DFT results

r2SCAN run on amorphous-phase InGaZnO4, O atom (bonded to 1 In and 3 Zn; 3.11 Å from the defect) at interstitial H (charge -1; as a hydroxyl; nearest metals Zn at 2.5 Å, Ga at 2.6 Å, Ga at 2.6 Å, Zn at 2.7 Å and In at 3.0 Å) (remark: not checked against measurements; a learned potential made the glass; it may ionize in a larger cell; metals trap two of the electrons, and in HSE06 such forms are almost never as stable as charge +1; includes a lasting rearrangement of the glass; without the cell's charged background, about 0.2 eV higher per unit of positive charge; with the core hole its sign may differ) finished: ΔE_B(O 1s, initial state) with respect to the pristine-film O average = -0.26 eV, ΔE_B(O 1s, initial state) with respect to the same site in the defect-free cell = -0.34 eV